DFT results

Sr2RhAl (space group R3m) by MS2 → N(E) within ~0.2 eV of E_F 0.685 states/eV per atom, mean Fermi velocity ⟨v_F⟩ 4.009 10⁵ m/s